Calculated properties

HSE06 ΔSCF on r2SCAN+rVV10 geometries gives a surface Zn atom (bonded to 4 O; 1.3 Å below the adsorbate-free surface's top heavy atom) beside intact adsorbed SiMe3(NMe2) on hydroxylated wurtzite ZnO(0001), with 5.6 bridging OH per nm² (coverage 0.92 per nm²) (remark: its lab check passed, but had no case like this; the slab has an unscreened polarization field; the slab's own field lowers the top's lines by roughly 0.2 eV against the substrate's; a bond of the surface opens) a zinc 2p3/2 core-electron binding energy shift (ΔCEBE) from the same level in the substrate of 0.33 eV.